Computed values

tetragonal AgPd2Sr2 (P4/mbm, #127) by DFT-PBEsol (remark: doubtful) → electronic density of states near the Fermi level (within about 0.2 eV) 0.491 states/eV per atom